Calculated properties

| compound | method | remark | E_b of the adatom relative to the free atom (negative = bound) [eV] |
|---|---|---|---|
| single Ru adatom on Ta(110) with Ag in a quarter of its top layer | RPBE | the same calculation in r2SCAN+rVV10 missed its lab check on metal adatoms; the added element's arrangement is assumed | -6.028 |